Computed values

Crystal & Space group & Case & Functional & Remark & Result \\
\hline
NbSiC$_{2}$ & P3m1 & ε_[0001] = +1.2%, uniaxial & DFT-PBEsol & - & electronic DOS in a window of about ±0.4 eV centered on the Fermi energy 0.225 states/eV per atom; ΔE vs. the undeformed cell 1.954 meV/atom; stress along the uniaxial loading direction (positive for tension) 4.510 GPa \\
Hf$_{5}$NbN$_{6}$ & P$\bar{3}$m1 & biaxial ε$_{∥}$ = +1%, (0001) plane & DFT-PBE & - & electronic DOS in a window of about ±0.4 eV centered on the Fermi energy 0.329 states/eV per atom; ΔE vs. the undeformed cell 3.257 meV/atom; half-trace of the in-plane stress tensor (compression negative) 4.593 GPa \\
VHfTaC3 & P-3m1 & +1.6% uniaxial strain along [0001], other dimensions held & rVV10 & - & electronic DOS in a window of about ±0.4 eV centered on the Fermi energy 0.360 states/eV per atom \\
Pb3Ti2S7 & I4/mmm & - & DFT-PBEsol & - & electronic DOS in a window of about ±0.4 eV centered on the Fermi energy 0.172 states/eV per atom \\
Ca2Cu & Pnma & +1.2% uniaxial strain along [100] & DFT-PBEsol & - & electronic DOS in a window of about ±0.4 eV centered on the Fermi energy 0.775 states/eV per atom; ΔE vs. the undeformed cell 0.321 meV/atom \\
Hf$_{2}$ZrNbO$_{8}$ & Pmm2 & biaxial ε$_{∥}$ = -1%, (001) plane & revPBE & doubtful: the average over energy may be far from the value at the Fermi level itself, and can even change the other way & electronic DOS in a window of about ±0.4 eV centered on the Fermi energy 0.262 states/eV per atom \\
Hg$_{4}$Ga$_{4}$SSe$_{7}$ & P3m1 & - & DFT (LDA) & - & electronic DOS in a window of about ±0.4 eV centered on the Fermi energy 0.456 states/eV per atom \\
WSiC2 & Pm & - & PBE+SOC & - & electronic DOS in a window of about ±0.4 eV centered on the Fermi energy 0.340 states/eV per atom \\